Computed values

Formula & Space group & Method & Volume [Å3/atom] \\
\hline
V$_{2}$Au & P$\bar{1}$ & PBEsol & 14.3 \\
Cs2Sn2BrCl5 & Cm & r2SCAN & 34.6 \\